Computed values

With r2SCAN+rVV10, we obtain for Ir4 cluster adsorbed on the bare TiN(111) surface with Ti termination (not reacted with the substrate) (remark: this method missed its lab check; a larger cell may hold a lower, longer shape; the program warned about an electronic state; the slab's magnetism may be an artefact) an energy of the heaped or upright form less the flat-lying form of 3.55 eV.
Calculations on an isolated pair of neutral Rb and Hg atoms (lowest electronic state found) with scalar-relativistic r2SCAN yield an energy of the HOMO with the atoms 2.4 Å apart of -2.29 eV, an energy of the HOMO with the atoms 2.6 Å apart of -2.30 eV, an energy of the HOMO with the atoms 2.8 Å apart of -2.33 eV, an energy of the HOMO with the atoms 3 Å apart of -2.36 eV, an energy of the HOMO with the atoms 3.25 Å apart of -2.40 eV and an energy of the HOMO with the atoms 3.5 Å apart of -2.44 eV.
Calculations on an inhibitor layer of imidazole (bound by imidazole → C3H3N2* + ½ H2) on clean (110) surface of tungsten (1.48 nm² supercell) with RPBE//r2SCAN+rVV10 (remark: r2SCAN+rVV10 missed its lab check on layers' densities and losses) yield a mean reaction energy of the molecules added between 4 and 4.7 per nm² of 0.17 eV, a mean reaction energy of the molecules added between 4.7 and 5.4 per nm² of 0.75 eV, a mean reaction energy of the molecules added between 5.4 and 6.1 per nm² of 1.00 eV and a mean reaction energy of the molecules added between 6.1 and 6.7 per nm² of 3.15 eV.
Calculations on the aqueous conversion of [Sc(H2PO4)(H2O)5]²⁺ (octahedral, singlet, ligand bound by 1 phosphoryl O, protonated at phosphoryl O ×2) to [Sc(H2PO4)(H2O)7]²⁺ (dodecahedral, singlet, ligand bound by 1 phosphoryl O, protonated at phosphoryl O ×2) (balanced by liquid water; ligand, in any protonation state: phosphate) with ωB97M-V/SMD//B3LYP-D4 with 12 explicit outer waters and a learned potential's vibrations (remark: not checked against measurements; unsure by about 10 kJ/mol) yield a ΔG°(25 °C) of 26.0 kJ mol⁻¹.